r²SCAN gives GaAlN2 in Pna21 a formation energy from the elements of -1.14 eV atom⁻¹.

HSEsol gives triclinic Ga27As26N in P1, #1 a formation energy from the elements of -0.43 eV atom⁻¹.

HSE predicts that tetragonal Cu4CdZnSn2S8 in P-42m, #111 has a formation energy from the elements of -0.56 eV atom⁻¹.

HSE06+D3 gives triclinic PbPd8Se15O40 in P1, #1 (spin polarisation off) a formation energy from the elements of -0.62 eV atom⁻¹.